Within HSE06 with spin–orbit coupling, Si0.34375Ge0.65625/Si0.5Ge0.5 on Ge(110) is found to have a CBO (Si₀.₅Ge₀.₅ relative to Si₀.₃₄₃₇₅Ge₀.₆₅₆₂₅) of -0.102 eV, a VBO (Si₀.₃₄₃₇₅Ge₀.₆₅₆₂₅ relative to Si₀.₅Ge₀.₅) of 0.093 eV, a calculated Eg(Si₀.₃₄₃₇₅Ge₀.₆₅₆₂₅) of 0.902 eV and a calculated Eg(Si₀.₅Ge₀.₅) of 0.893 eV.
Within r2SCAN+rVV10, the interface between Ti(0001) and HfSi(210) (FeB type) is found to have an interface distance d_int of 1.85 Å.
the GaAs(110)–NbAu₂ interface was studied in r2SCAN with HSE06 band edges (remark: this method failed its lab check), where its ΦBn equals 0.69 eV and its ΦBp equals 0.53 eV.
Th(111) [Fm3̄m] on HfSiO₄(110) [I4₁/amd] was studied in r2SCAN+rVV10, where its shortest nearest-neighbor distance across the interface equals 2.33 Å and its interface dipole barrier equals -0.46 eV.